Computed values

rev-vdW-DF2 run on OsOCl2 (space group Immm) finished: density of states within about 0.2 eV of the Fermi level = 0.224 states/eV per atom, mean Fermi velocity = 8.001 10⁵ m/s
OFR2 run on cubic RhGaSb (space group F-43m), Ga_Sb^0 defect, 24 atoms/cell finished: density of states within about 0.4 eV of the Fermi level = 0.459 states/eV per atom
GAM run on trigonal BaIrSbO6(11-20) slab (space group P312), 8.0 Å thick (remark: doubtful: it includes the strain energy of another functional's geometry) finished: surface energy = 0.70 J/m²
optB88-vdW run on tetragonal Ge(100) slab (space group P43212), H-passivated thin film, t = 14.8 Å (remark: doubtful: it includes the strain energy of another functional's geometry) finished: surface energy relative to the bulk and H2 molecules = 0.459 J/m²
HSE06 run on tetragonal NaTlO2 (space group I41/amd) finished: calculated smallest direct gap = 2.904 eV
HSEsol run on cubic SrNiSi(110) slab (space group P213), 8.8 Å thick finished: work function = 2.39 eV
HSE06 run on tetragonal Fe2Co3Pt5 (space group P4/mmm) (remark: doubtful: it includes the strain energy of another functional's geometry) finished: formation energy = -0.45 eV per atom
HSE06 run on Al3GaB8 (space group Fmmm) finished: density of states within about 0.4 eV of the Fermi level = 0.112 states/eV per atom
HSE12s run on Ti6In2N (space group P-3m1) finished: density of states within about 0.2 eV of the Fermi level = 0.877 states/eV per atom
r2SCAN run on trigonal CdZn3S2Te2(11-20) slab (space group P3m1), 10.3 Å thick finished: electron affinity = 3.68 eV
HSE06 run on TaW2Mo (space group F-43m), (110) surface, 11.2 Å film (remark: doubtful: it includes the strain energy of another functional's geometry) finished: surface energy = 3.45 J/m²
PBEsol run on cubic Nb6MnAl (space group Pm-3), V_Mn^0 defect, 32 atoms/cell finished: density of states within about 0.4 eV of the Fermi level = 0.928 states/eV per atom
PBEsol run on Al2Te3 (space group I41md), neutral Te vacancy (3-fold site), 40-atom cell, Te-rich finished: formation energy = 2.30 eV
r2SCAN run on orthorhombic IrCo4Al5(010) slab (space group Cmmm), 10.1 Å thick finished: work function = 4.93 eV
OFR2 run on Ta3Pd (space group Pm-3n), neutral Ta vacancy, 32-atom cell finished: density of states within about 0.4 eV of the Fermi level = 0.855 states/eV per atom
rev-vdW-DF2 run on orthorhombic Ca2In (space group Pnma) finished: density of states within about 0.4 eV of the Fermi level = 0.783 states/eV per atom
PBEsol run on WPt2Ni, (100) film, about 10 Å thick ({110} on the underlying tetragonal axes), with Pd for the outermost Ni finished: density of states within about 0.2 eV of the Fermi level = 0.716 states/eV per atom
PBEsol+D3 run on MgHg2Zn3Te6 (space group P3m1), Al substituting for Hg (site 2 of 2), 1 in 8 (remark: doubtful: it includes the strain energy of another functional's geometry) finished: substitution energy = 0.13 eV
HSE12 run on BaCaRu2O8 (space group P-1) finished: calculated widest gap near the Fermi level = 3.039 eV, calculated gap between filled and empty levels = 3.039 eV, largest spin moment on one atom = 0.970 μB
PBEsol+DMFT run on cubic VInF3 (space group Pm-3m), Mo_V defect, 1/6 substitution finished: largest lasting moment of a d shell in the paramagnet = 2.954 μB, largest instantaneous moment of a d shell = 2.995 μB
MS2 run on LaAg3Al2 (space group P6/mmm) finished: density of states within about 0.4 eV of the Fermi level = 0.569 states/eV per atom
PBEsol run on triclinic ScAu8Ga2 (space group P-1) finished: lattice constant a = 5.039 Å, lattice constant b = 5.075 Å, lattice constant c = 7.545 Å, density = 15.70 g/cm³, mean distance to the nearest neighbour = 2.708 Å, shortest distance between two atoms = 2.662 Å
PBEsol run on rhombohedral LaAlO3 (space group R-3c), W_La defect, 1/8 substitution finished: net spin moment of the cell = 3 μB
r2SCAN run on rhombohedral Al8C3N4 (space group R-3m), Si_Al defect (next to 3 C), with 12.5% silicon finished: density of states within about 0.4 eV of the Fermi level = 0.121 states/eV per atom
BEEF-vdW run on orthorhombic Ba3SiCl2 (space group Immm), Te_Cl defect, 1/10 substitution finished: calculated gap between filled and empty levels = 0.000 eV
HSEsol run on tetragonal Cs2AsBr5 (space group I4mm), V_Br^0 defect (site 1 of 2), 32 atoms/cell finished: calculated widest gap near the Fermi level = 2.194 eV, calculated gap between filled and empty levels = 2.194 eV, net spin moment of the cell = 1 μB, largest spin moment on one atom = 0.417 μB
PBEsol run on orthorhombic Ga5AlAs2Sb4 (space group Pmm2), Cu_i^0 defect, relative to the pure elements, supercell of 24 atoms (remark: doubtful) finished: formation energy = 1.37 eV
PBEsol run on monoclinic Ti6N5(110) slab (space group C2/m), 12.8 Å thick finished: density of states within about 0.2 eV of the Fermi level = 0.503 states/eV per atom
CHGNet 0.3.0 (machine-learned potential) run on L10 NiFe(110) slab, 3.5 Å thick finished: surface energy = 1.62 J/m²
PBEsol run on rhombohedral LiRuO3 (space group R-3c), Na_Li defect, 1/8 substitution (remark: doubtful: a missing or small moment may come from starting with too little spin, or none) finished: density of states within about 0.4 eV of the Fermi level = 0.622 states/eV per atom
r2SCAN run on orthorhombic InGa3As3Sb (space group Amm2), V_Ga^0 defect (next to 2 As and 2 Sb), 32 atoms/cell finished: calculated gap between filled and empty levels = 0.000 eV
HSE06 run on Hf2TiN2 (space group C2/m), (001) surface, 5.6 Å film (remark: doubtful: it includes the strain energy of another functional's geometry) finished: surface energy = 2.49 J/m²